Computed values

Compound & Space group & Case & Method & Remark & Result \\
\hline
WMoO6 & Pmma & - & DFT-PBE & - & theoretical bandgap energy 0.2 eV \\
S3Se3Sn4Te2 & Pm & - & PBE+D3(BJ) & - & formation enthalpy -0.3 eV/atom \\
C4NbTiW2 & Pmm2 & 10 GPa & DFT-r2SCAN & - & cell length a 2.939 Å; lattice constant b 5.589 Å; lattice constant c 5.118 Å; density 10.99 g cm⁻³; ⟨d_NN⟩ 2.169 Å; minimum first-shell distance around Nb 2.224 Å \\
LaGa3 & Pm-3m & - & DFT-r2SCAN & - & electronic density of states near the Fermi level (within about 0.4 eV) 0.460 states/eV per atom; Voigt–Reuss–Hill shear modulus 34.53 GPa; VRH Young's modulus 87.73 GPa; elastic stiffness c11 112.3 GPa; elastic stiffness c12 39.44 GPa; elastic stiffness c44 33.32 GPa \\
MoS4Ta & R3m & - & r²SCAN+rVV10 & doubtful: it includes the strain energy of another functional's geometry & formation enthalpy -1.1 eV/atom \\
GeHfP4Sn2 & Cm & - & DFT-r2SCAN & - & average electron effective mass 0.53 m0 \\
NbNiSi & F-43m & - & MACE-MPA-0 (machine-learned potential) & - & Voigt–Reuss–Hill shear modulus 70.17 GPa; VRH Young's modulus 185.9 GPa; elastic stiffness c11 269.1 GPa; elastic stiffness c12 130.1 GPa; elastic stiffness c44 70.60 GPa; VRH Poisson's ratio 0.324 \\
AgFe4InO8 & F-43m & - & rSCAN & not the ground state & theoretical bandgap energy 0.2 eV \\